First-principles data

Al2InPtSi2Sr3 (Amm2, orthorhombic) | PET-OMAD-S (machine-learned potential) | frequency of the lowest Γ-point optical mode (negative values denote imaginary frequencies): 85.05 cm^-1
La4AgAuGa4 (Cm) | PET-OMAD-S (machine-learned potential) | frequency of the lowest Γ-point optical mode (negative values denote imaginary frequencies): 41.83 cm^-1
MnRh2Ti (P4/mmm, tetragonal) | PBEsol (remark: not the ground state) | frequency of the lowest Γ-point optical mode (negative values denote imaginary frequencies): 147.2 cm^-1
ordered Zn0.75Cd0.25SiAs1.5Sb0.5 (P1, triclinic) | SevenNet-0 (machine-learned potential) | frequency of the lowest Γ-point optical mode (negative values denote imaginary frequencies): 35.03 cm^-1
AuPtTi (I4mm, tetragonal) | SevenNet-0 (machine-learned potential) | frequency of the lowest Γ-point optical mode (negative values denote imaginary frequencies): 68.97 cm^-1
Ca3OZn (Pm-3m, cubic) | BEEF-vdW | frequency of the lowest Γ-point optical mode (negative values denote imaginary frequencies): 111.6 cm^-1
Cu6Pd2Pt (C2/m, monoclinic) | EAM (force field) | frequency of the lowest Γ-point optical mode (negative values denote imaginary frequencies): 65.98 cm^-1
BaTiSe3 (Pm-3m) | PBEsol | frequency of the lowest Γ-point optical mode (negative values denote imaginary frequencies): 33.59 cm^-1